We ran r2SCAN meta-GGA on chromium iridium phosphide (CrIr5P) in P4/mmm and found that its unscreened Drude ħω_p is 5.14 eV, its smallest principal Drude plasma energy ħω_p is 4.83 eV, its −ε′/ε″ (633 nm) is 0.21, its total solar absorptance of an opaque surface is 36 %, its visible light transmission (VLT) through a 10 nm film is 18 % and its width of the hyperbolic region is 0.00 eV. We ran r2SCAN meta-GGA on the Sr-Ca-Pd-Au compound SrCaPdAu in Amm2 and found that its unscreened Drude ħω_p is 3.99 eV, its smallest principal Drude plasma energy ħω_p is 3.34 eV, its lowest plasmon frequency is 8.24 eV, its −ε′/ε″ (633 nm) is 0.33, its total solar absorptance of an opaque surface is 46 % and its visible light transmission (VLT) through a 10 nm film is 36 %. We ran r2SCAN meta-GGA on yttrium gold selenide (Y5AuSe4) in I4/m and found that its unscreened Drude ħω_p is 1.93 eV, its smallest principal Drude plasma energy ħω_p is 1.47 eV, its lowest plasmon frequency is 11.91 eV, its −ε′/ε″ (633 nm) is 0.18, its total solar absorptance of an opaque surface is 53 % and its visible light transmission (VLT) through a 10 nm film is 49 %. When the Sr-Nb-Ir compound SrNbIr in P4/nmm is calculated with r2SCAN meta-GGA, the unscreened Drude ħω_p is 3.94 eV, the smallest principal Drude plasma energy ħω_p is 1.45 eV, the lowest plasmon frequency is 12.29 eV, the total solar absorptance of an opaque surface is 56 %, the visible light transmission (VLT) through a 10 nm film is 39 % and the width of the hyperbolic region is 0.00 eV.